Q: What does PBEsol+SOC give for Ti3In in Pm-3n?
A: The computed electronic band gap is 0.00 eV.

Q: What does GGA-PBEsol give for cubic AgCuSb in No. 216?
A: The formation energy per atom is 0.22 eV/atom.